At the PBEsol ΔSCF on r²SCAN+rVV10 geometries level, a surface N atom (bonded to 2 H and Si; accepting an H bond from N, donating an H bond to N; level with the surface's top heavy atom; one of 6 alike) of β-Si3N4(10-10) with 4.5 NH2 and 4.5 NH per nm² (remark: its lab check passed, but had no case like this) shows a core-level N 1s binding energy (from the vacuum level, calibrated to one measured line) of 402.47 eV and a core-level N 1s binding-energy shift (relative to the substrate's own line) of 1.00 eV.